We ran r²SCAN+D4 on P incorporated on the N sublattice (6-fold site) in BFN2Sr2 (Pnma, no. 62) (1 out of 16) (remark: doubtful: the cell isn't fully relaxed) and found that its computed max. energy gap near EF is 2.914 eV and its computed highest occupied to lowest unoccupied eigenvalue gap is 2.914 eV.

We ran HSEsol on Mg2SSe4Zn3 (R3m, no. 160) and found that its computed max. energy gap near EF is 2.560 eV and its computed highest occupied to lowest unoccupied eigenvalue gap is 2.560 eV.

When lithium barium arsenide (Li2BaAs2) (I4/mmm, no. 139) is calculated with HSEsol, the computed max. energy gap near EF is 0.506 eV and the computed highest occupied to lowest unoccupied eigenvalue gap is 0.506 eV.

We ran BLYP on Pt substituting for Rh in CuRhSiS4 (Imma) (1 in 4) and found that its computed max. energy gap near EF is 0.671 eV and its computed highest occupied to lowest unoccupied eigenvalue gap is 0.000 eV.

When a neutral O monovacancy (next to 1 Pt and 2 Sn) in a sheet of tin platinum oxide (SnPtO4) (36-site supercell) is calculated with DFT-PBEsol, the computed max. energy gap near EF is 1.632 eV and the computed highest occupied to lowest unoccupied eigenvalue gap is 1.632 eV.

We ran DFT-HSE06 on a neutral He interstitial in MgTlO6I (P312) (27-atom cell) and found that its computed max. energy gap near EF is 2.092 eV and its computed highest occupied to lowest unoccupied eigenvalue gap is 2.092 eV.

We ran r²SCAN0 on Ag incorporated on the Si sublattice in thortveitite-type O7Si2Y2 (1 out of 6) (remark: doubtful) and found that its computed max. energy gap near EF is 3.545 eV.

Experiment gives undoped GaS (P63/mmc) a band gap of 2.5 eV. When Fe incorporated on the Ga sublattice in hexagonal GaS (1 out of 16) is calculated with DFT-r2SCAN, the computed max. energy gap near EF is 0.729 eV and the computed highest occupied to lowest unoccupied eigenvalue gap is 0.240 eV.